First-principles data

| Crystal | Space group | System | Method | Surface formation energy [J/m2] |
|---|---|---|---|---|
| Sr3AlGe2(001) | No. 62 | - | r2SCAN | 0.63 |
| CaMgO2(102) | No. 59 | - | r2SCAN | 0.84 |
| ZrNi4In | F-43m | (211) surface, no spin | PBEsol | 2.09 |
| ScNb4C4 | I4/m | (001) surface | r2SCAN | 1.90 |
| Zr3C2H(0001) | No. 164 | - | LDA | 1.28 |
| blue gold (AuIn2) | - | (111) facet | r2SCAN+rVV10 | 0.85 |
| MnNi2(112) | No. 141 | - | r2SCAN | 2.31 |
| HfTaSi(011) | No. 69 | - | r2SCAN | 2.49 |
| Y2N(10-17) | No. 166 | - | r2SCAN+rVV10 | 1.28 |
| Ir3Si2 | P-3m1 | (0001) surface | LDA | 2.53 |
| GdNiSi2 | Cmcm | (110) surface | r2SCAN | 1.54 |
| Ag8Hg3Sn4NbSe16(100) | No. 1 | - | r2SCAN+rVV10 | 0.25 |
| SrSc2O4 | Pnma | (100) surface | PBEsol | 1.12 |
| TaBe(041) | No. 63 | - | PBEsol | 3.15 |
| ZrAuZn2(210) | No. 225 | - | r2SCAN | 1.32 |
| BaAl2Te2Se2(010) | No. 66 | - | r2SCAN | 0.30 |